DFT results

Al5NaO12Ti2 [Pbam, orthorhombic]; r²SCAN; calculated smallest direct band-gap energy Eg,dir: 3.24 eV
Cs2Ti3O7 [P21/c]; r2SCAN+rVV10; E_form: -2.99 eV/atom
Hg3Te2Br2 [I213]; HSE06; calculated bandgap energy: 2.55 eV [experiment: band gap = 2.7 eV (cubic)]
perovskite KCuF3 [I4/mcm]; PBEsol+U; optical dielectric constant: 2.64; frequency of the highest optical mode at the Γ point (LO–TO splitting included): 543 1/cm; total hyperbolic bandwidth: 71 1/cm; frequency of the softest polar mode: 112 1/cm
Cs2Pd3S4 [Fmmm, orthorhombic]; r2SCAN+rVV10 (remark: without LO-TO splitting); highest phonon wavenumber at q = 0 (without LO–TO splitting): 358 1/cm
AlLiO8Si3 [C2, monoclinic]; r²SCAN; atomic volume: 13.4 A^3/atom
RbLiMoO4 [P3]; r2SCAN+U; theoretical density: 3.43 g/cm3
In2Te3 [Imm2]; r2SCAN+rVV10; magnetic moment: 0.00 μB per atom
HgLi2Se2 [C2/m, monoclinic]; r2SCAN+rVV10; magnetic moment: 0.00 μB per atom
BaBiLi [Pnma, orthorhombic]; PBEsol, at 300 K with vibrations; finite-temperature volume V at 300 K (DFT-PBEsol, vibrations included): 31.80 A^3/atom
O3PbRb2 [Cmc2_1, orthorhombic]; a calculation of effective masses (r2SCAN on HSE06's structure, without spin-orbit coupling); lowest hole effective mass in any crystal direction: 1.85 m₀; VB1–VB2 splitting at the VBM: 0.05 eV; smallest vertical gap to the next band up among states near the conduction band edge: 2.03 eV; smallest energy separation to the next band among states near the valence band maximum: 0.00 eV
Ag2HRbS2 [I4mm, tetragonal]; r²SCAN; theoretical density: 4.75 g/cm3
InO2Rb [R-3m, rhombohedral], carriers: electrons; PBEsol, with HSE06's band energies; best-axis electron mobility from a full-matrix-element calculation: 180 cm²/(V s); μn in the basal plane of a hexagonal, trigonal or tetragonal structure: 180 cm²/(V s); electron mobility along [001] (tetragonal) or [0001] (trigonal or hexagonal): 120 cm²/(V s); weighted electron mobility μ(m*_DOS/me)^(3/2): 27 cm²/(V s); momentum relaxation time τm of electrons: 29 fs; DOS effective mass m*d of electrons with HSE06 band energies: 0.30 m₀
CLuRh3 [Pm-3m, cubic]; r²SCAN; atomic volume: 14.0 A^3/atom
La2Ni12P5 [P2_1/m, monoclinic]; r²SCAN; magnetic moment: 0.00 μB per atom
Ba2O6SrW [Fm-3m, cubic]; r²SCAN; atomic volume: 16.0 A^3/atom
Cu2P2Zr [P-3m1, trigonal]; phonons alone in r2SCAN, at 300 K; mean free path of conduction electrons at 300 K with the r2SCAN meta-GGA: 20.0 nm
ClSeY [P2_1/m, monoclinic]; r2SCAN+D4; E_form: -2.33 eV/atom
Gd2S4Sn [I-42d, tetragonal]; r2SCAN+rVV10; E_form: -1.78 eV/atom
scheelite-type HfSiO4 [I41/a]; r²SCAN; theoretical density: 7.71 g/cm3; formation energy with respect to competing phases: 71 meV atom⁻¹; atomization energy per atom: 7.11 eV/atom [experiment: density = 7.76 g/cm³ (scheelite type)]
BaNi2P4 [Immm, orthorhombic]; r2SCAN, quasi-harmonic to first order; r2SCAN-calculated average linear thermal expansivity at T = 300 K: 9.8 ppm/K; mean αL (r²SCAN, 300–1000 K): 10.9 ppm/K; r2SCAN Grüneisen parameter γ at 300 K: 1.46; thermal pressure coefficient αK_T at 300 K calculated with r²SCAN: 3.06 MPa/K
Cd7Sb2 [R-3m, rhombohedral]; r2SCAN+rVV10; E_form: 0.12 eV/atom
NbTe3W2 [P2_1/m, monoclinic]; r2SCAN+rVV10, from the Fermi surface; mean intraband plasma frequency: 1.74 eV
AlAuTe2 [Ibam, orthorhombic]; r2SCAN+D4; highest hole effective mass in any crystal direction: 1.73 m₀; hole density-of-states effective mass: 0.56 m₀; VB1–VB2 splitting at the VBM: 1.22 eV; smallest energy separation to the next band among states near the valence band maximum: 1.07 eV
TiMoNi6 [P-6m2]; PBEsol; 300 K nanowire resistivity for a square cross section 8 nm on a side: 41.0 μΩ-cm
AsLaRh [I4_1md, tetragonal]; r²SCAN; theoretical density: 7.96 g/cm3; formation energy with respect to competing phases: -1 meV atom⁻¹; atomization energy per atom: 5.37 eV/atom; total DOS at the Fermi energy: 0.49 per eV per atom
BaBiFS2 [P2_1/m, monoclinic]; r2SCAN+rVV10 (remark: without LO-TO splitting); highest phonon wavenumber at q = 0 (without LO–TO splitting): 369 1/cm
Li3PbPd4 [I4/mmm, tetragonal]; r²SCAN; magnetic moment: 0.00 μB per atom
B3BeLiN4 [R3m, rhombohedral]; PBE; magnetic moment: 0.00 μB per atom
BrCuN [P-3m1, trigonal]; r2SCAN+D4; E_form: -0.24 eV/atom
Cl6Cs2Th [P-3m1, trigonal]; r2SCAN+rVV10; theoretical density: 4.01 g/cm3; formation energy with respect to competing phases: -80 meV atom⁻¹; atomization energy per atom: 4.31 eV/atom
ClSSc [Pmmn, orthorhombic]; r2SCAN with independent particles and HSE06's gap; ε∞ (IPA): 4.80; Abbe number: 12.6; spread in the absorption edge across light polarizations: 0.50 eV; photovoltaic efficiency limit for an absorber thickness of 500 nm: 1.4 %; optical absorption coefficient α at 589 nm: 0.00 per μm